DFT results

| formula | space group | functional | result |
|---|---|---|---|
| AlGaSc<sub>2</sub>C | P4/mmm, no. 123 | r2SCAN meta-GGA | ε<sub>2</sub>^inter(3 eV) 15; ε<sub>2</sub>^inter(5 eV) 7.9 |
| AsP | P-3m1, no. 164 | r2SCAN+rVV10 | ε<sub>2</sub>^inter(0.5 eV) 0.00; ε<sub>2</sub>^inter(0.75 eV) 0.00; ε<sub>2</sub>^inter(1 eV) 0.00; ε<sub>2</sub>^inter(1.25 eV) 0.00; ε<sub>2</sub>^inter(1.5 eV) 0.01; ε<sub>2</sub>^inter(2 eV) 3.2 |